Formula	Symmetry	System	Theory	Remark	Direct multiphonon-emission cross section for conduction-band electron capture at 300 K, q = +1 [cm²]	Direct multiphonon-emission cross section for conduction-band electron capture at 150 K, q = +1 [cm²]	Direct multiphonon-emission cross section for conduction-band electron capture at 450 K, q = +1 [cm²]	Electron trapping coefficient at 300 K via direct multiphonon emission, trap charge state +1 prior to capture [cm³/s]	E<sub>σ</sub> for electron capture near 300 K, initial charge state q = +1 [eV]
wurtzite gallium mononitride	P6<sub>3</sub>mc, no. 186	Rh<sub>Ga</sub>, net spin 1 μB at charge +1 and 2 μB at charge 0	HSE06 + one-dimensional multiphonon theory	from an extrapolated curve; other routes probably dominate; such values missed their lab check badly, and real capture can be far faster	3.2e-19	1.6e-19	9.9e-19	8.3e-12	0.06